When the (101) surface plane of Ga₄Ti₂Y in I4/mmm, no. 139 (12.5 Å thick) is calculated with r²SCAN (remark: doubtful: it includes the strain energy of another functional's geometry), the surface energy σ is 1.45 J m⁻². When the (001) surface plane of rock-salt NiO (12.3 Å thick) is calculated with GGA-PBEsol (remark: doubtful), the surface energy σ is 0.56 J m⁻². When the (112̄0) surface plane of AlCuTe₂ in R3̄m, no. 166 (6.0 Å thick) is calculated with PET-MAD-S 1.6 (machine-learned potential), the surface energy σ is 0.59 J m⁻². We ran HSE06@PBE on a two-dimensional (2D) nanosheet of SnGeSeTe in Pmc2₁, no. 26 (2-layer) and found that its calculated minimum direct energy gap is 1.342 eV.